DFT results

| Compound | Symmetry | System | Functional | Remark | Result |
|---|---|---|---|---|---|
| Mg2NiO3(10-1) | C2/m, #12 | top layer Mg2NiO3, then Mg2NiO3 | r2SCAN+U | - | Δz of surface O (positive away from the slab center) 0.02 Å; Δz of surface Mg (positive away from the slab center) -0.02 Å; Δz of surface Ni (positive away from the slab center) -0.04 Å |
| wurtzite GaN | - | N-site C adjacent to a Ga vacancy defect | HSE | C_N–v_Ga can rearrange into a lower defect | binding energy for n-type limit, EF = Ec (positive if bound) -1.25 eV |
| GaAs | - | Pd migration by the interstitial mechanism, zinc-blende, charge 0 | RPA+ on HSE06's orbitals | - | ΔEm for three-dimensional migration 0.07 eV |
| BaMo3O10 | P21/c, #14 | O-site F, 4e site at (0.43, 0.64, 0.92), most favorable growth conditions for the defect | r2SCAN with HSE06 band edges | further charges may be stable | defect formation energy E^f for a mid-gap Fermi level -0.65 eV |
| Hf2(CN2)N2(10-10) | P-3m1, #164 | top layer a half layer of CN2, then HfN, from the bulk band edges | r²SCAN | - | E_vac − E_VBM 5.29 eV |
| Ba2NiWO6 | Fm-3m | (110) surface, ending in 2 O over Ba2NiWO2 | r2SCAN+U | - | surface energy per unit area 1.09 J m⁻² |
| Cd2Zn2TeSe3(11-1) | C2, #5 | top layer CdSe, then ZnSe, from the bulk band edges | HSE | - | E_vac − E_VBM 6.01 eV |
| B-Ta2O5 | - | Ta vacancy defect | HSE | - | E(+1/0) - E_VBM 0.73 eV; E_CBM - E(+1/0) 3.97 eV; E(0/−1) - E_VBM 1.81 eV; E_CBM - E(0/−1) 2.90 eV; E(−1/−2) - E_VBM 2.27 eV; E_CBM - E(−1/−2) 2.43 eV |
| Ag2Al2TeSe3 | C2 | F on Te's site, in the growth that favours it most | r2SCAN+rVV10 with HSE06 band edges | - | energy of formation for net charge +1 with the electron chemical potential at the VBM 0.87 eV; energy of formation for net charge 0 with the electron chemical potential at the VBM 2.78 eV; energy of formation for net charge -1 with the electron chemical potential at the VBM 3.70 eV; energy of formation for net charge -2 with the electron chemical potential at the VBM 6.65 eV |
| CaMgSi(100) | Pnma, #62 | top layer Ca, then Mg, from the bulk band edges | HSE | - | electron affinity χ 1.80 eV |
| beta-Ga2O3 | C2/m, #12 | O self-interstitial adjacent to an O self-interstitial | HSE | O_i–O_i(-4) may not be converged | binding energy for O_{i}^{-2} + O_{i}^{-2} ⇌ (O_{i}–O_{i})^{-4} (positive if bound) -0.11 eV |
| Ag2GeTe2Se | Cmc21 | (110) surface, ending in GeTeSe over Ag | r2SCAN+rVV10 | - | Δz of surface Te (positive away from the slab center) 0.11 Å; Δz of surface Se (positive away from the slab center) 0.17 Å; Δz of surface Ge (positive away from the slab center) -0.61 Å |
| SrCo2Sn8(001) | Cccm, #66 | top layer Sn, then 2 Sn and, on the other side, top layer Sr2Sn2, then Sn | r²SCAN | - | surface energy γ̄ (mean of top and bottom surfaces) 0.69 J m⁻²; mean direction-averaged surface stress (tensile positive) 1.0 N/m |
| Bi2MnCrO6 | P1 | (110) surface, ending in O over O and O, from the bulk band edges | r2SCAN+U | - | electron affinity χ 3.80 eV |
| Ti3Al0.25Ge0.75C2 | P63/mmc, #194 | random solid solution | r²SCAN | - | mean atomic volume 12.3 A^3/atom |
| LuYO3 | C2 | (110) surface, ending in O over YO, O and Y2O, from the bulk band edges | r²SCAN | - | E_vac − E_VBM 5.10 eV |